{"formula": "the first intermediate in the aqueous cleavage of the Si-O bond of SiF3-OSiH3 (a cluster model of SiO2) by HF2⁻", "case": "1 further explicit water, etchant at 1 mol/L, associative path; at this point: adduct", "xc": "B3LYP-D4/C-PCM", "internuclear distance of the scissile Si–O bond to the leaving group [Å]": 1.667}